{"compound": "HfZrO4", "space_group": "Pc", "system": "Ca migration by the interstitial mechanism, an ordered alloy, path: the lowest for long-range travel along one line, charge +2", "method": "DFT (r2SCAN)", "remark": "depends on the cell's size; a rival form or path lies close; not checked against measurements", "E_m(ΔV/V_0 = -1.5%, hydrostatic strain) [eV]": 2.307, "E_m(ΔV/V_0 = +1.5%, hydrostatic strain) [eV]": 2.191, "E_m at -2% biaxial (001) in-plane strain [eV]": 2.373, "E_m at +2% biaxial (001) in-plane strain [eV]": 2.101, "migration energy at -1% strain under uniaxial stress along [100] [eV]": 2.314, "migration energy at +1% strain under uniaxial stress along [100] [eV]": 2.152}
{"compound": "monoclinic zirconia", "space_group": "P2_1/c, no. 14", "system": "migration of the Cl(O)–V(O) pair, path: the lowest for long-range travel within one plane, charge +3", "method": "DFT (r2SCAN)", "remark": "a rival form or path lies close; not checked against measurements", "E_m(ΔV/V_0 = -1.5%, hydrostatic strain) [eV]": 1.691, "E_m(ΔV/V_0 = +1.5%, hydrostatic strain) [eV]": 1.940, "E_m at +2% biaxial (001) in-plane strain [eV]": 1.658, "migration energy at -1% strain under uniaxial stress along [100] [eV]": 1.748, "migration energy at +1% strain under uniaxial stress along [100] [eV]": 1.904}
{"compound": "α-quartz germanium dioxide", "system": "C interstitial migration, path: the lowest for long-range travel along one line, charge 0", "method": "DFT (r2SCAN)", "remark": "a rival form or path lies close; not checked against measurements", "E_m(ΔV/V_0 = -1.5%, hydrostatic strain) [eV]": 2.845, "E_m(ΔV/V_0 = +1.5%, hydrostatic strain) [eV]": 2.798, "E_m at -2% biaxial (001) in-plane strain [eV]": 3.054, "E_m at +2% biaxial (001) in-plane strain [eV]": 2.607, "lowest migration barrier over all orientations with uniaxial stress along [100] giving -1% strain [eV]": 2.866, "lowest migration barrier over all orientations with uniaxial stress along [100] giving +1% strain [eV]": 2.794}
{"compound": "rock-salt ZrN", "space_group": "Fm-3m", "system": "As migration by the vacancy mechanism, path: the lowest for long-range travel, on N's site, paired with a vacancy of N", "method": "DFT (PBEsol)", "remark": "a rival form or path lies close; not checked against measurements", "E_m(ΔV/V_0 = -1.5%, hydrostatic strain) [eV]": 3.668, "E_m(ΔV/V_0 = +1.5%, hydrostatic strain) [eV]": 3.478, "lowest migration barrier over all orientations under -2% biaxial strain in the (001) plane [eV]": 3.398, "lowest migration barrier over all orientations under +2% biaxial strain in the (001) plane [eV]": 2.867, "lowest migration barrier over all orientations with uniaxial stress along [100] giving -1% strain [eV]": 3.397, "lowest migration barrier over all orientations with uniaxial stress along [100] giving +1% strain [eV]": 3.413}